Calculated properties

We ran r2SCAN+rVV10 on CaTiO3(001) covered by V(110) (remark: the interface didn't stay intact; this method failed a lab check: a work of adhesion's change between two substrates) and found that its work of separation is 2.50 J/m2, its work of adhesion Wad (at most 2γ_metal) is 2.50 J/m2 and its equilibrium contact angle is 98 degrees.